DFT results

compound & case & functional & result \\
\hline
[TiF(OH)$_{3}$(H$_{2}$O)$_{2}$]⁻ in aqueous solution & distorted octahedral, doublet & ωB97M-V/SMD//B3LYP-D4 with no outer waters & IAO partial charge of Ti 1.33 e; net charge on the F ligand from IAO population analysis -0.67 e; average net charge per water ligand from IAO population analysis 0.10 e; ⟨q$_{IAO}$⟩ of the OH ligands -0.62 e; maximum hydrogen IAO charge 0.422 e; Ti spin population 0.97 \\
Ti(C$_{6}$H$_{4}$O$_{2}$)$_{2}$(OH)$_{2}$²⁻ (aq) & distorted octahedral, singlet, ligand bound by 4 phenolic O; ligand, in any protonation state: catecholate & ωB97M-V/SMD//B3LYP-D4 with no outer waters & IAO partial charge of Ti 1.46 e; mean intrinsic atomic orbital charge per catecholate ligand -1.23 e; ⟨q$_{IAO}$⟩ of the OH ligands -0.50 e; maximum hydrogen IAO charge 0.388 e \\